Within rev-vdW-DF2, SiCl₂ adsorbed on Si-precovered Rh(211) with 23.4 Si atoms per nm² (1.07 nm² cell) (remark: this method missed its lab check on clean surfaces; the surface itself rearranges; the layer rearranges into a lower form than its reference; an adsorbed state may be short-lived; the layer has a lower arrangement that the search missed) is found to have a surface binding energy of the adsorbate, Eb (negative if bound) of -0.61 eV and a change in E_ads with respect to the pristine surface (positive = less strongly bound) of 3.25 eV. gaseous Cu(O2CH)2⁺ (singlet, cation of: bis(formato)copper) was studied in PBE0-D3(BJ)//ωB97X-D3(BJ), where its relative electronic energy of the triplet (singlet = 0) equals 0.54 eV. Within HISS, an undercoordinated C atom with three Si neighbours near the interface of 4H-SiC/SiO₂ on the polar faces of the 4H-SiC (0.8 Å into the 4H-SiC from interface 2, the C face, (000-1), of 4H-SiC against SiO2, total charge 0, reaction: C-H + H2O → C-OH + H2) (remark: one path at one site in one model; an end point may not be fully relaxed; the path dips below its end; not checked against measurements) is found to have a ΔE of the final state (reference: passivated site alone at q = 0 and free H₂O) of 3.46 eV. AlMe3 adsorbed on bare CoSi2(111), ending in a Si-Co-Si trilayer (coverage 0.91 per nm², intact) was studied in r²SCAN+rVV10 (remark: at best metastable, as a reacted form is lower in r2SCAN+rVV10), where its slab deformation energy equals 0.69 eV, its molecular deformation energy on adsorption equals 1.83 eV, its interaction energy (E_int) of the distorted fragments, adsorbate and surface equals -3.34 eV and its dispersion component of the adsorption energy from the nonlocal correlation functional equals -0.43 eV.